First-principles data

1. reaction Mo(N(CH3)2)4(g) + 4 H2O2(g) → Mo(s) + 8 CO(g) + 16 H2(g) + 2 N2(g): CCSD(T) with measured sublimation enthalpies heat of reaction at 298 K (ΔH) -5.00 eV
2. reaction Rh(C2H4)2(acac)(g) + 1/2 CH3CH2OH(g) → Rh(s) + 3/2 CH2CO(g) + 2 C2H4(g) + C2H2(g) + CO(g) + 5/2 H2(g), acac: acetylacetonate: ωB97M(2) with measured sublimation enthalpies (remark: the same calculation in ωB97M-V missed its lab check) heat of reaction at 298 K (ΔH) 5.70 eV